Calculated properties

Task: estimate the r2SCAN+rVV10 with HSE06 band edges result for a H interstitial in Cu2CdSnTe3S in Cm (under the most favorable growth conditions for the defect) (remark: further charges may be stable).
Answer: formation energy at the VBM for charge state +1 1.16 eV and formation energy at the VBM for charge state -1 2.39 eV

Q: What does HSE give for Cd2ZnSe3 (1 0 0) in Imm2 (outermost layer Cd2ZnSe3, subsurface Cd2ZnSe3, from the bulk band edges)?
A: The ionization potential (IP) is 6.23 eV.

Q: What does r2SCAN with HSE06 band edges give for a Nb dopant on a Zr site in Ruddlesden-Popper Ba2ZrO4 in I4/mmm (remark: further charges may be stable)?
A: The number of unpaired electrons in the +1 charge state is 0.00 and the number of unpaired electrons in the 0 charge state is 1.

Task: estimate the r2SCAN+rVV10 with HSE06 band edges result for an In-site vacancy in ordered CuInTe1.5S0.5 in C2 (under the most favorable growth conditions for the defect).
Answer: formation energy with the Fermi level at midgap 1.55 eV

Task: estimate the r2SCAN with HSE06 band edges result for a N dopant on an O site in Ca2Al2Sn2O9 in Pbcn (Wyckoff 4c, x = 0, y = 0.47, z = 0.25).
Answer: (0/+1) thermodynamic transition level above the valence band edge 1.28 eV, (0/+1) thermodynamic transition level below the conduction band edge 3.55 eV, (−1/0) thermodynamic transition level above the valence band edge 2.90 eV and (−1/0) thermodynamic transition level below the conduction band edge 1.94 eV

Q: What does r²SCAN give for C40 CrSi2 (10-11) (outermost layer half a layer of Si, subsurface Si)?
A: The isotropic part of the surface stress tensor (positive for tension) is 3.4 N/m.

Q: What does r²SCAN give for Ca2Fe2Ge2C (1 0 0) in C2/m (outermost layer half a layer of Ca, subsurface Ge)?
A: The E_vac − EF is 3.46 eV.

Task: estimate the r²SCAN result for ordered Ge0.75Si0.25 (1 0 1) in P-4m2 (outermost layer GeSi, subsurface 2 Ge).
Answer: E_vac − EF 4.99 eV

Q: What does r2SCAN+rVV10 give for a neutral As-site vacancy in Ge2As2Te5 in P-3m1 (As-rich) (remark: Another defect let the crystal relax to a form that is 4 meV per atom lower, so the crystal is unstable at 0 K, and these numbers are for the undistorted form)?
A: The energy of formation with atoms fixed at their unrelaxed positions is 0.92 eV.

Task: estimate the r²SCAN result for Al on Zn's site next to In on Zn's site in zinc-blende ZnSe in F-43m.
Answer: binding energy of the complex (Al_{Zn}⁺¹ + In_{Zn}⁺¹ ⇌ (Al_{Zn}-In_{Zn})⁺², isolated defects minus complex) -0.37 eV

Task: estimate the r²SCAN result for the (10-14) surface of alpha-B in R-3m (ending in B over B, from the bulk band edges).
Answer: ionization potential (IP) 5.34 eV

Q: What does r2SCAN+rVV10 give for VWTe4 in Cm?
A: The density of states at the Fermi energy including spin-orbit interaction is 0.32 per eV per atom.

Task: estimate the r2SCAN+rVV10 result for ordered CdTe0.25Se0.25S0.5 (1 0 2) in I-42m (outermost layer Cd, subsurface Cd2TeSeS2).
Answer: surface formation energy 0.46 J/m2

Task: estimate the r2SCAN with HSE06 band edges result for an In dopant on a Cd site in AgCd2GaS4 in I-42m (under the most favorable growth conditions for the defect).
Answer: formation energy with the Fermi level at midgap -0.08 eV

Task: estimate the r2SCAN+rVV10 with HSE06 band edges result for a Sn dopant on an In site in zincblende InAs in F-43m (remark: further charges may be stable).
Answer: (0/+1) thermodynamic transition level above the valence band edge 0.42 eV and (0/+1) thermodynamic transition level below the conduction band edge 0.00 eV

Task: estimate the r2SCAN+rVV10 result for Ta2Mo2O11 (0001) in R-3m (outermost layer O, subsurface Mo).
Answer: Δz of surface O (positive away from the slab center) -0.02 angstrom

Q: What does PBE0 give for a Ga–Cl defect pair (Ga_{Al}–Cl_{O}) in α-Al2O3?
A: The binding energy of the complex (Cl_{O}⁺¹ + Ga_{Al}⁺¹ ⇌ (Cl_{O}-Ga_{Al})⁺², isolated defects minus complex) is 0.02 eV and the binding energy of the complex (Cl_{O}⁺¹ + Ga_{Al}⁰ ⇌ (Cl_{O}-Ga_{Al})⁺¹, isolated defects minus complex) is 0.15 eV.

Q: What does r2SCAN+rVV10 give for KC6HO4Cl2·2H2O (1 0 -1) in P2_1/c (outermost layer H, subsurface O (out of CO), H (out of CHO2), KHO (out of KHOCl), Cl (out of KHOCl), H, CO, CHO2, CH2OCl, C, C2O, C2O, C, CH2OCl, CO2 (out of CHO2), C (out of CO) and KHOCl, from the bulk band edges)?
A: The electron affinity is 4.35 eV.

Q: What does r²SCAN give for an isolated Co solute atom in CrB-type VB in Cmcm (remark: it replaces V; with a chemical potential of -1.21 eV for the replaced atom)?
A: The dissolution energy from the elemental solute is 1.01 eV.

Task: estimate the r²SCAN result for a W–La defect pair (W_{Hf}–La_{Hf}) in monoclinic HfO2 in P2_1/c.
Answer: (+1/+2) thermodynamic transition level above the valence band edge -0.18 eV, (0/+1) thermodynamic transition level above the valence band edge 2.50 eV, (−1/0) thermodynamic transition level above the valence band edge 3.06 eV and (−2/−1) thermodynamic transition level above the valence band edge 4.33 eV

Q: What does r²SCAN give for an isolated Ti solute atom in NbP in I4_1md (remark: it replaces Nb)?
A: The enthalpy of solution at saturation is 0.45 eV and the volume change is -0.9 Å³ per solute atom.

Task: estimate the DD-RSH-CAM result for Se vacancy in AgBi2Se3Cl in P21/m (site 2e at 0.69 0.25 0.59) (remark: further charges may be stable).
Answer: (0/+2) thermodynamic transition level above the valence band edge 0.77 eV and (0/+2) thermodynamic transition level below the conduction band edge 0.40 eV

Task: estimate the HSE result for an O dopant on a P site in orthorhombic CdP2 (Wyckoff position 4a (0.01, 0.73, 0.15)).
Answer: (−1/+1) thermodynamic transition level above the valence band edge 1.16 eV and (−1/+1) thermodynamic transition level below the conduction band edge 0.95 eV

Task: estimate the r2SCAN with HSE06 band edges result for substitutional In in Si-I (under the most favorable growth conditions for the defect) (remark: further charges may be stable).
Answer: formation energy at the VBM for charge state 0 1.79 eV and formation energy at the VBM for charge state -1 2.03 eV